DFT results

- pyrochlore In<sub>2</sub>O<sub>7</sub>Si<sub>2</sub>, at 10 GPa: RS-DDH computed E<sub>g</sub>^dir 5.317 eV